Computed values

Crystal, Symmetry, System, Functional, Surface energy σ [J/m2]
hexagonal Na3Sb (10-10), -, 13.9 Å film, PET-OMat-S (machine-learned potential), 0.6
MoW5 (010), Cmmm, 20.2 Å film, MACE-MPA-0 (machine-learned potential), 3.2